rhombohedral Sc4Ag2CuAl (space group R-3m), point defect Au_Ag, 1 in every 8 substituted
functional: DFT (PBEsol)
DOS within ~0.4 eV of E_F: 0.878 states/eV per atom

Ta2WN3 (space group P3)
functional: r2SCAN meta-GGA
DOS within ~0.4 eV of E_F: 0.365 states/eV per atom

tetragonal CaRu2P2 (space group I4/mmm)
functional: HISS
DOS within ~0.4 eV of E_F: 0.202 states/eV per atom

tetragonal TiCoPdGa (space group I-4m2)
functional: HSEsol
remark: doubtful: the average over energy may be far from the value at the Fermi level itself, and can even change the other way
DOS within ~0.4 eV of E_F: 0.207 states/eV per atom

monoclinic WP4 (space group C2/c)
functional: DFT (PBEsol)
DOS within ~0.4 eV of E_F: 0.149 states/eV per atom

Ni2Sn2Sb (space group P-1), Bi substituting for Sb, 1 in 6
functional: BEEF-vdW
DOS within ~0.4 eV of E_F: 0.454 states/eV per atom

trigonal HfWSi2C4 (space group P3m1), point defect Ge_C (next to 4 Si), 1 in every 16 substituted
functional: DFT (PBEsol)
DOS within ~0.4 eV of E_F: 0.362 states/eV per atom

Sr2Ag3InBi4 (space group C222), Mg substituting for Ag (4-fold site), 1 in 9
functional: r2SCAN meta-GGA
DOS within ~0.4 eV of E_F: 0.256 states/eV per atom

monoclinic La4PdRh3 (space group Cm)
functional: DFT (PBEsol)
DOS within ~0.4 eV of E_F: 0.490 states/eV per atom
polycrystalline shear modulus in the Voigt-Reuss-Hill approximation: 20.06 GPa
VRH Young's modulus: 55.77 GPa
highest phonon frequency at q = 0 for the cell used in the calculation: 144.8 cm-1
formation energy referenced to the Cmcm phases of LaRh and LaPd: -14.77 meV/atom
Hill-averaged Poisson ratio: 0.390

MgTiPt6 (space group P4/mmm), Nb substituting for Ti, 1 in 4
functional: r²SCAN+SOC
DOS within ~0.4 eV of E_F: 0.542 states/eV per atom

orthorhombic ZrCuSi (space group Pnma)
functional: r2SCAN meta-GGA
DOS within ~0.4 eV of E_F: 0.409 states/eV per atom

hexagonal NbMnAs (space group P-62m), neutral point defect Mn_As (next to 3 Mn and 6 Nb), calculated in a cell of 27 atoms
functional: DFT (PBEsol)
remark: not the ground state
DOS within ~0.4 eV of E_F: 0.869 states/eV per atom
spin polarization ratio near the Fermi energy: 1.79 %
total magnetic moment per cell: 11.16 Bohr magnetons
largest local spin magnetic moment μ_spin: 1.435 Bohr magnetons

trigonal Cr4VTe8 (space group P-3m1)
functional: HISS
DOS within ~0.4 eV of E_F: 0.235 states/eV per atom
spin polarization ratio near the Fermi energy: 48.09 %
largest local spin magnetic moment μ_spin: 3.696 Bohr magnetons

monoclinic NbW3S8 (space group Pm), point defect Cl_S (site 7 of 8), 1 in every 32 substituted
functional: rVV10
DOS within ~0.4 eV of E_F: 0.247 states/eV per atom

SrHgSn (space group Cmc21)
functional: HSE06 hybrid DFT
DOS within ~0.4 eV of E_F: 0.096 states/eV per atom

NiAs-type SnCu (space group P63/mmc), point defect Ni_Sn, 1 in every 16 substituted
functional: DFT (PBEsol)
DOS within ~0.4 eV of E_F: 0.386 states/eV per atom

La4Ni3Pb4 (space group R3), K substituting for La (7-fold site), 1 in 12
functional: optB88-vdW
DOS within ~0.4 eV of E_F: 0.731 states/eV per atom

rhombohedral Sc5Hf3N8 (space group R-3m)
functional: TM
DOS within ~0.4 eV of E_F: 0.192 states/eV per atom

monoclinic TiRu6Si5 (space group C2/m)
functional: r2SCAN meta-GGA
DOS within ~0.4 eV of E_F: 0.160 states/eV per atom

tetragonal Co2ZrSi2 (space group I4/mmm), point defect Ga_Co, 1 in every 10 substituted
functional: DFT (PBEsol)
DOS within ~0.4 eV of E_F: 0.584 states/eV per atom

hexagonal SrPd3Au2 (space group P6/mmm), neutral point defect Pd_i, calculated in a cell of 36 atoms
functional: HISS
DOS within ~0.4 eV of E_F: 0.263 states/eV per atom

orthorhombic Ca2Nb4Ir3Pt (space group Amm2)
functional: HSE06 hybrid DFT
DOS within ~0.4 eV of E_F: 0.441 states/eV per atom

orthorhombic Hf2Ti2Mn3Ir (space group Pmmm)
functional: DFT (PBEsol)
DOS within ~0.4 eV of E_F: 0.911 states/eV per atom
spin polarization ratio near the Fermi energy: -32.76 %
polycrystalline shear modulus in the Voigt-Reuss-Hill approximation: 83.40 GPa
VRH Young's modulus: 218.7 GPa
highest phonon frequency at q = 0 for the cell used in the calculation: 277.8 cm-1
largest local spin magnetic moment μ_spin: 0.586 Bohr magnetons

monoclinic SrLa2Ag2Al7 (space group C2/m)
functional: HSE06 hybrid DFT
DOS within ~0.4 eV of E_F: 0.368 states/eV per atom

2H-niobium diselenide, point defect Sc_Nb, doped with 25% scandium
functional: r²SCAN+D3(BJ)
DOS within ~0.4 eV of E_F: 0.747 states/eV per atom

orthorhombic Zr3InN (space group Cmcm)
functional: HISS
DOS within ~0.4 eV of E_F: 0.398 states/eV per atom

Ag3Cu5 (space group Cmmm)
functional: GAM
DOS within ~0.4 eV of E_F: 0.283 states/eV per atom

hexagonal FeCoSi (space group P-62m), neutral point defect Vac_Fe, calculated in a cell of 27 atoms
functional: MS-PBEl
DOS within ~0.4 eV of E_F: 0.584 states/eV per atom
spin polarization ratio near the Fermi energy: -49.29 %
total magnetic moment per cell: 24.68 Bohr magnetons
largest local spin magnetic moment μ_spin: 2.653 Bohr magnetons

TiNiAl5 (space group R3m), Hf substituting for Ti, 1 in 4
functional: AM05
DOS within ~0.4 eV of E_F: 0.522 states/eV per atom

NbIr (space group Pmma)
functional: r2SCAN meta-GGA
DOS within ~0.4 eV of E_F: 0.820 states/eV per atom

orthorhombic Ca2PtPdSn4 (space group Amm2), neutral point defect Vac_Pd, calculated in a cell of 32 atoms
functional: r2SCAN meta-GGA
DOS within ~0.4 eV of E_F: 0.339 states/eV per atom

PtSeTe (space group P3m1), neutral Se-on-Pt antisite (site 2 of 5), 45-atom cell
functional: r²SCAN+D3(BJ)
DOS within ~0.4 eV of E_F: 0.318 states/eV per atom